Computed values

According to HSE06-D3(BJ)//r²SCAN+rVV10, the reaction PH3(g) + Cl* → PH2* + HCl(g) (exchange with a surface group; the molecule's H atom bonds to the surface group's Cl atom, and the rest of the molecule stays on the surface) at a surface Ga atom on otherwise clean GaP(001)-2×4 with mixed dimers (a neighbouring P bears H, 2.36 nm² cell) (remark: its k-points omit Γ, so the gap may be too wide) has a computed initial band gap Eg of the thin slab with its surface states of 1.93 eV, a slab HOMO energy vs. vacuum before reaction of -5.40 eV, a lowest unoccupied energy level of the starting slab with respect to vacuum of -3.47 eV, a computed band gap Eg of the thin slab with surface states at the transition-state geometry of 1.87 eV, a computed thin-slab band gap including surface states after the reaction and removal of any gaseous product of 1.84 eV and a highest occupied level of the slab relative to the vacuum level after the reaction and removal of any gaseous product of -5.06 eV.

According to transition-state theory on r²SCAN+rVV10, the reaction O-Hf(OiPr)3* → O-Hf(OH)(OiPr)2* + MeCH=CH2 (alkene elimination; following O-H* + Hf(OiPr)4 → O-Hf(OiPr)3* + iPrOH; the grafted Hf is bonded to one O and one OH of the surface) on α-cristobalite SiO2(101) surface with 4.9 single silanol groups/nm² (A_cell = 1.63 nm²) (remark: not checked against measurements) has a log₁₀(k/s⁻¹) for barrier crossing at 100 °C of -7.5, a log₁₀(k/s⁻¹) for barrier crossing at 200 °C of -3.2, a log₁₀(k/s⁻¹) for barrier crossing at 300 °C of -0.4 and a log₁₀(k/s⁻¹) for barrier crossing at 400 °C of 1.5.

At the DD-r²SCAN level, Fe at an interstitial site in monoclinic hafnium oxide (total magnetic moment 3 μB for q = +3 and 4 μB for q = +2) shows a ΔQ in the one-dimensional configuration coordinate diagram (+3/+2) of 2.13 amu^½ Å and a ΔR_max between charge states +3 and +2 of 0.14 angstrom.

According to r²SCAN, interstitial O near the interface of SiO2 on 4H-SiC(11-20) (1.0 Å into the amorphous SiO2 from interface 2, bonded to 2 Si at charge +2, bonded to 2 Si at charge -2) (remark: one site in one model; includes a wider rearrangement of the stack; the defect moves or rebonds away from this site; its depth differs with its charge; the same calculation in HSE06 missed its lab check) has an effective correlation energy U (negative for negative-U behavior), charge state +1 of 0.56 eV.

At the HSE06 level, Ga on Ge's site next to S on Ge's site in diamond-cubic Ge in Fd-3m (net spin 0 μB at charge +1 and 1 μB at charge 0) (remark: depends on the cell's size; such barriers missed their lab check, and real ones can be far lower) shows a Marcus barrier for conduction-band electron capture by the +1 charge state of 0.22 eV, a hole capture barrier Eb (classical, CCD, initial charge state q = 0) of 1.41 eV and a nonradiative hole capture barrier in the Marcus approximation, charge state 0 before capture of 2.24 eV.

At the r²SCAN on HSE06 geometries level, a S atom occupying an O lattice site neighboring the Zn vacancy in wurtzite zinc oxide in P6_3mc, hexagonal (charge +1, spin 1/2, about C1 symmetry, nucleus: S with 1 O at 1.63 Å and 2 Zn at 2.42 to 2.69 Å, part of the defect and with the most spin) (remark: the isotropic part lacks core polarization) shows a ³³S hfcc a_iso of 116 MHz and a ³³S axial hyperfine coupling constant b (where A∥ = a + 2b) of 47.0 MHz.

According to LC-ωPBE-D3(BJ)/SMD//B3LYP-D4, the aqueous cleavage of the Si-O bond of SiH(SiH3)2-OH (a cluster model of silicon) by acid hydrolysis with H3O⁺ (1 M etchant, 3 more waters treated explicitly, associative channel) (remark: this method missed its lab check; probably too high, as the hydronium must stay beside the bond) has a reactant-complex free energy at 25 °C, referenced to the free reactants of 28.8 kJ/mol, a Gibbs free energy difference ΔG at 25 °C of transition state 1 (Si-O formation accompanied by H transfer) with respect to the sum of the isolated reactants of 54.6 kJ/mol, a Gibbs free energy of the intermediate (adduct) relative to the separated reactants at 25 °C of 43.6 kJ/mol, a free-energy change from the separated reactants to the second transition state (Si–O bond scission accompanied by hydrogen transfer) at 25 °C of 53.9 kJ/mol and a G(product complex) − G(separated reactants) at 25 °C of 30.4 kJ/mol.

At the harmonic transition-state theory on optB88-vdW//rev-vdW-DF2 level, the decomposition of N2O* to N2* + O* over Mo(110) in the presence of coadsorbed cyclopentadienyl (Cp) at 2.3 nm⁻² (slab cell with a surface area of 1.75 nm²) (remark: the same calculation in rev-vdW-DF2 missed its lab check on clean surfaces' barriers; an adsorbed state may be short-lived; it may split as it lands) shows a log10 of the forward rate constant in s⁻¹ at 200 °C of 13.0, a log10 of the forward rate constant in s⁻¹ at 300 °C of 13.1 and a log10 of the forward rate constant in s⁻¹ at 400 °C of 13.1.

According to binary-encounter-Bethe (BEB) theory on G0W0 levels//ωB97X-D3(BJ), gaseous BCl(AsH3) (name: (arsine)chloroboron) (remark: not checked against measurements) has an electron-impact ionization rate constant (Maxwellian EEDF, Te = 2 eV) of 3.8e-16 m³/s, an electron-impact ionization rate constant (Maxwellian EEDF, Te = 3 eV) of 2.9e-15 m³/s, an electron-impact ionization rate constant (Maxwellian EEDF, Te = 5 eV) of 1.8e-14 m³/s and an electron-impact ionization rate constant (Maxwellian EEDF, Te = 10 eV) of 8.7e-14 m³/s.

According to PBEsol, Cr diffusion in bulk hcp Ru (remark: the same calculation in r2SCAN missed its lab check) has an energy barrier for migration of the pair formed by Cr on a Ru site and a Ru vacancy of 2.12 eV.

According to HSE06, an Os atom occupying a Ga lattice site in β-gallium oxide in C2/m, monoclinic (charge +2, spin 3/2, on the Ga site with 6 O at a mean 2.00 Å, about Cs symmetry, nucleus: Ga with 4 O at 1.82 to 1.92 Å, 3.39 Å from the atom with the most spin) has a CQ(⁶⁹Ga) of 27.2 MHz, an asymmetry parameter η of 0.04, a spin density integrated over the atom's Voronoi cell of 0.005 electrons, a s-orbital spin population in the atom's PAW sphere of 0.002 electrons, a local p-channel spin population (PAW-sphere projection) of 0.004 electrons and an atomic d spin population ρd (PAW sphere) of 0.002 electrons.

According to harmonic transition-state theory on rev-vdW-DF2, the surface reaction CH3CH2CH2CH2_ads → CH3CH2CH2CH_ads + H_ads on single-crystal Rh(100) (remark: this method missed its lab check on barriers) has a log10 of the forward rate constant in s⁻¹ at 200 °C of 10.7, a log10 of the forward rate constant in s⁻¹ at 300 °C of 11.1, a log10 of the forward rate constant in s⁻¹ at 400 °C of 11.4 and a log₁₀(k_−1/s⁻¹), reverse step, per site with θ = 1 for each reacting adsorbate, T = 300 °C of 7.5.

According to HSE06, As on N's site next to Ca on Ga's site in wurtzite GaN in P63mc (charge +2, spin 1/2, about C1 symmetry, nucleus: N with 4 Ga at 1.94 to 1.97 Å, 3.28 Å from the atom with the most spin) has an a_iso(¹⁴N) of 9.42 MHz, an axial part b of the ¹⁴N hyperfine interaction (A∥ = a_iso + 2b) of 3.40 MHz, a ¹⁴N nuclear quadrupole coupling constant of 0.46 MHz, an asymmetry parameter η of 0.62, a spin density integrated over the atom's Voronoi cell of 0.066 electrons and a s-orbital spin population in the atom's PAW sphere of 0.004 electrons.

At the r²SCAN level, substitutional Sb on the Si site near the Si(001) surface covered with Si4O5N2 (a-Si4O5N2 side, 1.2 Å from interface 2, local coordination 1 N + 3 O) (remark: one site in one model; not converged with the cell's size; the same calculation in HSE06 missed its lab check) shows an effective correlation energy U (negative for negative-U behavior), charge state 0 of 0.22 eV.

At the r²SCAN level, a Zn atom occupying a B lattice site in boron nitride in F-43m, cubic (total magnetic moment 1 μB for q = 0 and 0 μB for q = -1) (remark: such values missed their lab check) shows a free-to-bound emission linewidth at 0 K (electron capture in charge state 0) of 0.47 eV.

According to PBE0-D3(BJ)//ωB97X-D3(BJ), the homogeneous gas reaction Ta(CH3)3Cl2 + Br → Ta(CH2)(CH3)2Cl2 + HBr (abstraction by Br) (remark: the same calculation in ωB97M-V missed its lab check on activation energies; the saddle lies below the separated products) has an activation enthalpy at 298 K relative to the separated reactants on the doublet surface of 22.6 kJ/mol.

According to HSE06 on r²SCAN geometries, an H atom (neighbours Zn at 1.69 Å (which has 3 O), Zn at 1.81 Å (3 O), Zn at 1.84 Å (3 O); nearest O at 2.67 and 2.75 Å) at an O vacancy holding one H (charge +1; as H on metal; the missing O was bonded to 1 In and 3 Zn; nearest metals Zn at 1.8 Å, Zn at 1.8 Å, Zn at 2.0 Å, In at 2.4 Å and Ga at 3.6 Å) in amorphous oxide with a metal composition of In:Ga:Zn = 1:1:4 (remark: such values missed their lab check, which had only other elements; a learned potential made the glass; the sign means little, as η is near 1) has a ²H NMR quadrupolar coupling parameter C_Q of -0.046 MHz and an electric field gradient asymmetry parameter of 0.98.

At the RPBE on rescaled rev-vdW-DF2 geometries level, As substituting for one Ti atom at a depth of 0.2 Å in Si/Ti-terminated Ti5Si3(0001) (remark: the same calculation in rev-vdW-DF2 missed its lab check on pure metals; a whole plane shifted sideways, so it may depend on the slab's size) shows a substitution energy E_sub with AsH3 gas minus 3/2 H2 as the As reservoir and solid Ti as the Ti reservoir of -0.23 eV and a segregation energy E_seg with respect to the same type of site at a depth of 5.1 Å (negative if this site is favoured) of -1.72 eV.

According to ωB97X-D3(BJ), the gas-phase addition of HBr to MoO2Br2 to form MoO(OH)Br3 has a ΔS of reaction at 1 bar and 298 K of -134.4 J/(mol K) and a ΔZPE of reaction of 13.1 kJ/mol.

At the HSE06 on r²SCAN geometries level, an O atom (bonded to 1 In and 2 Ga; to 1 In and 3 Ga without the defect; 2.88 Å from the defect) at interstitial H (charge +1; as a hydroxyl; nearest metals Ga at 2.5 Å, In at 2.6 Å, Ga at 2.6 Å, Ga at 2.7 Å and In at 2.8 Å) in amorphous oxide of In and Ga in the atomic ratio 1:5 (remark: such values missed their lab check; a learned potential made the glass) shows a ¹⁷O QCC (C_Q) of 3.66 MHz.

At the ωB97M-V/C-PCM//B3LYP-D4 level, the cleavage of the Ge-H bond of Ge(SiH3)3-H (a cluster model of SiGe) by HF with H3O⁺ in aqueous solution (microsolvated by 3 additional H2O, c(preassociated etchant) = 1 mol/L, direct path without an adduct) (remark: this method missed its lab check; ωB97M-V's barriers for Ge and SiGe are far above those from measured etch rates) shows a largest free energy barrier at 25 °C measured from the reactants or any preceding minimum of 149.0 kJ/mol and a base-10 logarithm of the per-bond Eyring rate in s⁻¹ at 25 °C and a pre-associated etchant concentration of 1 mol L⁻¹ of -13.3.

According to HSE06, Si on the N site neighboring a Ti atom occupying a Si lattice site in beta-silicon nitride (charge +2, spin 3/2, on the N site with 3 Si at a mean 1.74 Å, about Cs symmetry, nucleus: Si with 4 N at 1.73 to 1.74 Å, 4.85 Å from the atom with the most spin, mean of 2 alike) (remark: the ground state is unsure) has a spin density integrated over the atom's Voronoi cell of 0.008 electrons, a s-orbital spin population in the atom's PAW sphere of 0.002 electrons, a local p-channel spin population (PAW-sphere projection) of 0.004 electrons and an atomic d spin population ρd (PAW sphere) of 0.001 electrons.

At the r²SCAN + harmonic transition-state theory level, N interstitial migration in tantalum in Im-3m, cubic (remark: this method missed its lab check on diffusivities) shows a common logarithm of the diffusion constant in m² s⁻¹ at 100 °C of -26.9, a common logarithm of the diffusion constant in m² s⁻¹ at 400 °C of -17.8, a common logarithm of the diffusion constant in m² s⁻¹ at 800 °C of -13.7, an Arrhenius activation energy Ea of diffusion at 400 °C of 1.50 eV and a log10 D0 (D0 in m²/s, T = 400 °C) of -6.6.

At the HSE06 on r²SCAN geometries level, the Al vacancy at the Al core of the 90° Shockley partial in AlAs in F-43m (Burgers vector 1/6⟨112⟩, line along ⟨110⟩, glide plane (111), core structure: glide set, with the double-period reconstruction, one defect per 16.1 Å of line) (remark: not checked against measurements) shows an equilibrium charge state q at the dislocation core for EF = E_VBM + Eg/2 of 1 e, an equilibrium charge state q in the bulk for EF = E_VBM + Eg/2 of -2 e, a charge transition level ε(+3/+1) in the bulk, relative to the VBM of 0.50 eV, a charge transition level ε(+1/-1) in the bulk, relative to the VBM of 0.79 eV, a charge transition level ε(-1/-2) in the bulk, relative to the VBM of 1.03 eV and a charge transition level ε(-2/-3) in the bulk, relative to the VBM of 1.37 eV.